Computed values

La3 Sc1 Se8 Y3 (space group No. 166), neutral selenium monovacancy (5-fold site), 30-atom simulation cell, with respect to the elemental phases by DFT-r2SCAN -> formation energy 4.78 eV
ZrTa2NbN4 (space group P-6m2), neutral Nb vacancy, 32-atom cell, from the pure elements by MS-B86bl (remark: doubtful: it includes the strain energy of another functional's geometry) -> formation energy 2.10 eV
Al2 Hf1 Pd8 (space group No. 71), neutral palladium monovacancy (next to 2 Al, 2 Hf and 8 Pd), 33-atom simulation cell, with respect to the elemental phases by DFT-PBEsol -> formation energy 1.53 eV
N2 Ra1 Th1 (space group No. 194), neutral nitrogen monovacancy, 32-atom simulation cell, with respect to the elemental phases by DFT-r2SCAN -> formation energy 2.92 eV
ordered Hf0.5Zr0.5CuSn2 (space group No. 99), neutral native copper interstitial, 32-atom simulation cell, with respect to the elemental phases by DFT-HSE06 (remark: doubtful: it includes the strain energy of another functional's geometry) -> formation energy 1.01 eV
ordered GeSb2S1.5Te2.5 (space group No. 8), neutral tellurium monovacancy (site 4 of 5), 42-atom simulation cell, with respect to the elemental phases by DFT (LDA) (remark: doubtful: it includes the strain energy of another functional's geometry) -> formation energy 1.54 eV
Ag4 Al1 Au1 (space group No. 65), neutral gold-on-aluminum antisite, 36-atom simulation cell, with respect to the elemental phases by DFT-PBEsol -> formation energy 0.46 eV
F5 Li2 Mn1 (space group No. 15), neutral fluorine monovacancy (next to 2 Li and 1 Mn), 32-atom simulation cell, with respect to the elemental phases by DFT-HSE06 -> formation energy 3.55 eV